Cs2SrV4O12 [P4/mmm], +1.5% uniaxial strain along [001] by PBEsol → CBM effective mass 2.22 m₀
K2Na2H4SeS3 [Cm], +4.5% shear strain between [100] and [010] by LDA → CBM effective mass 0.32 m₀
Zn4GeSiO8 [I-4] by PBEsol → CBM effective mass 0.29 m₀
Be3MgO4 [Pm] by LDA → CBM effective mass 0.52 m₀
Hf3Si3N8 [P-6] by PBEsol → CBM effective mass 0.43 m₀
ferroelectric LiTaO3 [R3c] by vdW-DF-cx (remark: doubtful) → CBM effective mass 0.93 m₀
SnZnO2 [P4mm] by r2SCAN+D3(BJ) → CBM effective mass 0.52 m₀
KMgSb [P4/nmm] by PW91 → CBM effective mass 0.28 m₀
CdZn2S2Te [Imm2] by PBEsol+D3 → CBM effective mass 0.09 m₀
WMoTe4, sheet, -0.8% biaxial strain in its plane by GLLB-SC → CBM effective mass 0.40 m₀
Ba2ZrPbO6 [Fm-3m], +1.5% biaxial strain in the (111) plane by PBE → CBM effective mass 0.37 m₀
SnSi7Ge8 [Cm] by r2SCAN → CBM effective mass 0.29 m₀